Simulation summary

When La2Pd3Zn4Sn [P-4m2] is calculated with r2SCAN, the Zn 3d orbital occupancy per atom is 10, the DOS-weighted average of E − EF over occupied Zn 3d states is -7.42 eV, the Sn 5s orbital occupancy per atom is 1.5, the DOS-weighted average of E − EF over occupied Sn 5s states is -7.69 eV, the Sn 5p orbital occupancy per atom is 3.3 and the DOS-weighted average of E − EF over occupied Sn 5p states is -3.00 eV.
When TlCaScBr6 [P-31c] is calculated with r2SCAN+rVV10 shifted to the HSE06 gap, the refractive index in the long-wavelength limit is 1.90, the electronic part of the relative permittivity (εel) is 3.61, the refractive index n (λ = 589 nm) is 1.96, the Δn (long-wavelength limit) is 0.002, the optical birefringence at 589 nm is 0.000 and the Abbe number is 20.